First-principles data

gaseous ZrHF3⁺, doublet, cation of: trifluorohydridozirconium by ωB97X-D3(BJ) -> r(Zr-H) 2.520 angstrom, zirconium–fluorine distance (centre to ligand) 1.846 angstrom, F–Zr–F angle 112 degrees, smallest angle subtended at zirconium by its fluorine and hydrogen neighbours 105 degrees, maximum bond angle θ(F-Zr-H) 108 degrees
gaseous ZrHF3⁻, doublet, anion of: trifluorohydridozirconium by ωB97X-D3(BJ) -> r(Zr-H) 1.933 angstrom, zirconium–fluorine distance (centre to ligand) 1.994 angstrom, min ∠F-Zr-F 100 degrees, maximum F–Zr–F valence angle 142 degrees, smallest angle subtended at zirconium by its fluorine and hydrogen neighbours 94 degrees, maximum bond angle θ(F-Zr-H) 133 degrees